DFT results

crystal  case  theory  remark  quadrupole coupling C_Q of ²H [MHz]  field-gradient asymmetry η
amorphous InGaZnO₄ cooled from the melt at 270 K/ps  H atom (neighbours Ga at 1.61 Å (which has 3 O), Zn at 2.02 Å (3 O); nearest O at 2.62 and 2.65 Å) at an O vacancy holding two H (charge 0; as two H on metals; the missing O was bonded to 2 Ga and 1 Zn; nearest metals Zn at 1.8 Å, Ga at 2.0 Å, Ga at 2.2 Å, In at 3.6 Å and Zn at 3.7 Å)  LAK on r2SCAN geometries  such values missed their lab check, which had only other elements; a learned potential made the glass; includes a lasting rearrangement of the glass  0.076  0.08